Simulation summary

formula; space group; system; functional; remark; log10 of the diffusivity in m²/s (100 °C); log10 of the diffusivity in m²/s (400 °C); log10 of the diffusivity in m²/s (800 °C); activation energy of diffusion (Arrhenius slope at 400 °C) [eV]; log10 of the diffusion prefactor D0 in m²/s (400 °C)
TiAl (titanium aluminide); P4/mmm; interstitial Br (Br_i) diffusion, ∥ [001], fastest axis; r2SCAN + harmonic transition-state theory; "not checked against measurements; run without spin, though r2SCAN would give the crystal moments; most of the impurity would be trapped at vacancies, so a measured diffusivity would be lower"; -29.1; -18.7; -13.9; 1.72; -5.9
TaN; P-6m2; P migration by the interstitial mechanism, at rest P takes a site of N and pushes that atom out, in the slowest direction, along [001]; r2SCAN+rVV10 + harmonic transition-state theory on rescaled r2SCAN geometries and vibrations; "not checked against measurements; the small cell strains the interstitial, raising its energy; the small cell strains the saddle, raising its energy; a lower path may have been missed; most of the impurity would be trapped at vacancies, so a measured diffusivity would be lower"; -84.0; -49.3; -33.2; 5.77; -6.1